Computed values

ordered Hf₀.₅Ti₀.₅NiW (Imm2) by r²SCAN+rVV10 → average volume per atom 15.2 A^3/atom
ordered Sc₀.₂Ga₀.₈N (I4̄m2) by DFT (PBEsol) → second-order elastic constant C13 141.6 GPa, second-order elastic constant C33 248.5 GPa, second-order elastic constant C44 84.41 GPa, ν_VRH 0.315, v_L (polycrystal) 7.096 km/s, transverse sound velocity v_t of the polycrystalline aggregate 3.685 km/s
CrB-type zirconium monosilicide, uniaxial strain ∥ [010]: +1.2% by DFT (PBEsol) (remark: without LO-TO splitting) → highest-frequency Γ mode without LO–TO splitting 404 1/cm
Pb₃Sn₂SeTe₄ (I4mm) by DFT (r2SCAN) → lattice constant a 4.532 Å, c-axis length 32.28 Å, density 7.255 g/cm³, average nearest-neighbor distance 3.047 Å, shortest bond length from Sn to its first coordination sphere 2.831 Å, longest Sn bond length in the first coordination shell 3.426 Å
Na3H2F (P-3m1) by DFT (r2SCAN) → formation enthalpy -1.17 eV atom⁻¹
ordered PbS₀.₅Se₀.₂₅Te₀.₂₅ (Cm) by DFT (r2SCAN) → formation enthalpy -0.62 eV atom⁻¹
Hf₂PdGa (Fm3̄m) by vdW-DF3-opt2 → computed bandgap energy 0.00 eV
Y₃GaO₆ (Cmc2₁), at 12 GPa by SevenNet-l3i5 (machine-learned potential) → lowest q = 0 optical phonon frequency ν_opt (minus sign if imaginary) 91.06 1/cm
CdMg2ZnSeTe3 (Amm2) by PET-MAD-S 1.6 (machine-learned potential) → incompressibility 40 GPa
ZnTl₂SnAs₄ (I4̄2m), using the ZnIn₂SnAs₄ cell parameters by r²SCAN50 → computed bandgap energy 1.64 eV
V2Al3 (C2/m) by DFT (r2SCAN) → lattice constant a 9.145 Å, length of lattice vector b 3.379 Å, c-axis length 6.425 Å, density 4.236 g/cm³, average nearest-neighbor distance 2.600 Å, conventional unit cell angle β 133.8 degrees
rock-salt TaC (Fm-3m), +1.5% uniaxial strain along [110] by DFT (PBEsol) → electron-phonon coupling parameter 0.789, electronic mean free path ℓ at room temperature 4.537 nm [experiment: unstrained TaC (Fm-3m): electron–phonon coupling constant = 0.62]
IrPt (Pmma), using the CoPt cell parameters by DFT (r2SCAN) → mean density of states in a window of roughly ±0.2 eV centred on E_F 1.361 states/eV per atom
Sr2Sc2O5 (C2/m) by PET-OMat-S (machine-learned potential) (remark: without LO-TO splitting) → highest-frequency Γ mode without LO–TO splitting 548 1/cm
ordered Ba₂Si₀.₅Ge₀.₅O₄ (Pmn2₁), at 8 GPa by rigid-ion Morse (force field) → average volume per atom 15.4 A^3/atom
K₂CaCl₄ (C2/m), (010)-plane biaxial strain: +1% by DFT (PBEsol) → computed bandgap energy 5.04 eV
Hf3ZrCN2 (I4mm) by MACE-MPA-0 (machine-learned potential) → lowest q = 0 optical phonon frequency ν_opt (minus sign if imaginary) 110.5 1/cm
CsAuS (Cmcm) by BEEF-vdW → average volume per atom 37.0 A^3/atom
Ti₂TaCu₃ (Pmmm) by DFT (r2SCAN) → formation enthalpy 0.02 eV atom⁻¹
BaRa₂PbF₈ (P4/mmm) by PET-MAD-S 1.6 (machine-learned potential) → transverse sound velocity v_t of the polycrystalline aggregate 1.906 km/s, Debye temperature from elastic constants 232.9 K
NaLiNb2O4 (P-3m1), 1 + 1 superlattice by PET-MAD-S 1.6 (machine-learned potential) → Debye temperature from elastic constants 615.2 K
ScHgZnAl (F4̄3m), using the ScAgZnAl cell parameters by hybrid DFT (HSE06) (remark: without LO-TO splitting) → highest-frequency Γ mode without LO–TO splitting 226 1/cm
SrPbP (P4/nmm) by r²SCAN+SOC → average volume per atom 30.1 A^3/atom
NiAs-type ScTe (P63/mmc), -1% uniaxial strain along [1-100] by DFT (PBEsol) (remark: without LO-TO splitting) → highest-frequency Γ mode without LO–TO splitting 230 1/cm
Hf4RhIn (P4/mmm) by PET-MAD-S 1.6 (machine-learned potential) → formation enthalpy -0.44 eV atom⁻¹
Sc₄C₂SbTe (P6̄m2) by DFT (r2SCAN) → average volume per atom 18.1 A^3/atom
TiNbRu₂ (Fm3̄m) by DFT (PBEsol) → lattice constant a 6.187 Å, density 9.618 g/cm³, average nearest-neighbor distance 2.679 Å
rhombohedral C3S (R3m), uniaxial strain ∥ [0001]: +1% by DFT (r2SCAN) (remark: without LO-TO splitting) → highest-frequency Γ mode without LO–TO splitting 963 1/cm
Cs2Na2MgZnO4 (C2) by DFT (r2SCAN) → average electron effective mass 0.34 m0
beta-cristobalite SiO2 (I-42d), +3.6% shear strain between [110] and [001] by DFT (r2SCAN) → computed bandgap energy 6.47 eV [experiment: unstrained SiO2 (quartz, P3121): band gap = 9.0 eV (approximate)]
K2Cd2OSe2 (C2/m), +3% biaxial strain in the (010) plane, other dimensions held by hybrid DFT (HSE06) → computed E_g (direct) 2.098 eV, strain-induced change in total energy 8.319 meV atom⁻¹, mean in-plane stress σ_∥ (positive = tensile) 1.608 GPa
In₄N₂PAs (I4̄) by DFT (r2SCAN) → average volume per atom 20.6 A^3/atom